Computed values

Chromium at the silicon position in Si$_{42.86}$N$_{57.14}$ glass was studied in HSE (remark: this method failed its lab check in oxides; a learned potential made the glass), where its std. dev. of the +1/0 charge transition level (above VBM, over sites) equals 0.41 eV and its std. dev. of the +1/-1 charge transition level (above VBM, over sites) equals 0.34 eV.
Within r2SCAN+U, Ca2NiIrO6 [C2/m] is found to have an EFG V$_{zz}$ (Ir) of -2.51 ×10²¹ V/m², a (V$_{xx}$ − V$_{yy}$)/V$_{zz}$ at the Ir site of 0.94, a magnitude of e²qQ/h at the Ir site of 49.6 MHz and a highest pure quadrupole resonance frequency of iridium of 28.2 MHz.
Within r²SCAN, Sc$_2$AuZn [Pmmn] is found to have a magnitude of e²qQ/h at the Au site of 134 MHz and a highest pure quadrupole resonance frequency of gold of 69.3 MHz.
Within HSE, Sb_Ge in stannite CZGS is found to have a trap level E$_t$ − E$_v$ (1+/0) of 0.80 eV, a trap depth E$_c$ − E$_t$ (1+/0) of 0.84 eV, a trap level E$_t$ − E$_v$ (0/1-) of 1.25 eV and a trap depth E$_c$ − E$_t$ (0/1-) of 0.39 eV.
Within r²SCAN, BaPd(PO$_4$)$_2$ [C2/m] is found to have a square root of the a-axis mean-square displacement of Ba at 298 K of 0.111 Å, an rms displacement u$_{rms}$ of Ba along [010] at T = 298 K of 0.118 Å, a 298 K rms displacement ⟨u_c²⟩^(1/2) of barium atoms of 0.083 Å, a square root of the a-axis mean-square displacement of Pd at 298 K of 0.063 Å, an rms displacement u$_{rms}$ of Pd along [010] at T = 298 K of 0.056 Å and a 298 K rms displacement ⟨u_c²⟩^(1/2) of palladium atoms of 0.068 Å.
Within r2SCAN+rVV10, SrCaCuAl [R3m] is found to have a magnitude of e²qQ/h at the Ca site of 0.777 MHz, a highest pure quadrupole resonance frequency of calcium of 0.166 MHz, an EFG V$_{zz}$ (Cu) of 4.88 ×10²¹ V/m², a (V$_{xx}$ − V$_{yy}$)/V$_{zz}$ at the Cu site of 0.00, a magnitude of e²qQ/h at the Cu site of 25.9 MHz and a highest pure quadrupole resonance frequency of copper of 13.0 MHz.
Within r2SCAN+rVV10 shifted to the HSE06 gap, ZrTe2Br2 [C2/m] is found to have an absorption coefficient at 589 nm from direct transitions of 25 per μm.
Within r²SCAN, Sr$_4$FeIrO$_8$ [Cmmm] is found to have a Curie–Weiss θ of -27 K.
Within r²SCAN, the 193Ir Mössbauer spectrum of Ag$_3$IrF$_7$ [Cm] is found to have an Ir quadrupole splitting of -5.93 mm/s, an EFG V$_{zz}$ (Ir) of -38.3 ×10²¹ V/m² and a (V$_{xx}$ − V$_{yy}$)/V$_{zz}$ at the Ir site of 0.16.
rhombohedral Sb2Te3 [R-3m] was studied in HSE06 + SOC, where its undoped Seebeck coefficient α at 600 K (scattering rate ∝ DOS) equals -8 μV/K and its undoped Seebeck coefficient α at 900 K (scattering rate ∝ DOS) equals -15 μV/K.
Germanium at the boron position in Tm$_3$B$_5$O$_{12}$ [Pmna] (Wyckoff site 4h, x = 0, y = 0.46, z = 0.85, growth conditions giving the lowest defect formation energy) was studied in r2SCAN with HSE06 band edges (remark: further charges may be stable), where its defect formation energy at the valence band maximum (q = +1) equals -2.51 eV.
LaAuSi$_3$ [I4mm] was studied in r²SCAN, where its magnitude of e²qQ/h at the Au site equals 89.2 MHz and its highest pure quadrupole resonance frequency of gold equals 44.6 MHz.